{"formula": "Y₄ON", "sg": "F222, No. 22", "xc": "LDA", "remark": "doubtful: it includes the strain energy of another functional's geometry", "formation energy referenced to the I41/amd phases of Y₂O and Y₂N [meV atom⁻¹]": -11.16}